DFT results

We ran r2SCAN ΔSCF on r2SCAN+rVV10 geometries on a Ni atom (in C10H10Ni; bonded to 8 C) of reacted NiCp2 (turned into C11H13Ni (with CH3 from the slab, on Si)) on (101)-oriented α-cristobalite SiO2 with surface concentrations of 2.4 × 10¹⁴ OSi(CH3)3/cm² and 2.4 × 10¹⁴ OH/cm² (adsorbed at a surface density of 0.61 × 10¹⁴ per cm²) (remark: its lab check passed, but had no case like this; one of several forms of this termination; its calibration, in a metal, may not carry over; other products may be lower; less sure for a transition metal in a compound) and found that its binding energy Eb of the nickel 2p3/2 level with respect to the vacuum level of the surface without adsorbates (calibrated to one measured line) is 858.51 eV.

When C on O's site next to Sc on Hf's site in monoclinic HfO2 [P21/c] (charge +2, spin 1/2, on the O site with 3 Hf at a mean 2.08 Å, about C1 symmetry, nucleus: Sc with 6 O at 2.04 to 2.24 Å and 1 C at 2.65 Å, part of the defect, 2.65 Å from the atom with the most spin) is calculated with HSE06 (remark: transition-metal guests' couplings missed their lab check), the a_iso(⁴⁵Sc) is -3.58 MHz and the anisotropic hyperfine constant b of ⁴⁵Sc (A∥ = a + 2b) is -0.65 MHz.